1. amorphous GaZnO_x (Ga/Zn = 1/5), Zn atom (bonded to 4 O; 3.95 Å from the defect) at interstitial H (charge -1; as a hydroxyl; nearest metals Zn at 2.5 Å, Zn at 2.6 Å, Zn at 2.7 Å, Zn at 2.8 Å and Zn at 2.9 Å): HSE06 on r2SCAN geometries (remark: such values missed their lab check; a learned potential made the glass; metals trap two of the electrons, and in HSE06 such forms are almost never as stable as charge +1; includes a lasting rearrangement of the glass) nuclear quadrupole coupling constant C_Q of ⁶⁷Zn 14.1 MHz
2. amorphous In-Zn oxide (In:Zn = 1:5), Zn atom (neighbours O at 1.94, 1.96 and 2.03 Å; H at 1.70 Å; nearest metal Zn at 3.00 Å; 1.7 Å from the defect) at an O vacancy holding one H (charge -1; as H on metal; the missing O was bonded to 2 In and 2 Zn; nearest metals Zn at 1.8 Å, In at 2.3 Å, In at 2.4 Å, Zn at 2.7 Å and Zn at 3.6 Å): LAK on r2SCAN geometries (remark: such values missed their lab check; a learned potential made the glass; it may ionize in a larger cell; metals trap two of the electrons, and in HSE06 such forms are almost never as stable as charge +1) nuclear quadrupole coupling constant C_Q of ⁶⁷Zn 13.1 MHz, η<sub>Q</sub> 0.65
3. amorphous Ga-Zn oxide (Ga:Zn = 1:2), Zn atom (with a share of the trapped electrons; neighbours O at 1.98, 2.04 and 2.23 Å; nearest metal Zn at 2.34 Å; 4.12 Å from the defect) at interstitial H (charge -1; as a hydroxyl; nearest metals Zn at 2.2 Å, Zn at 2.4 Å, Zn at 2.4 Å, Zn at 2.4 Å and Zn at 2.7 Å): r2SCAN (remark: such values missed their lab check; a learned potential made the glass; metals trap two of the electrons, and in HSE06 such forms are almost never as stable as charge +1; includes a lasting rearrangement of the glass) nuclear quadrupole coupling constant C_Q of ⁶⁷Zn 22.3 MHz, η<sub>Q</sub> 0.84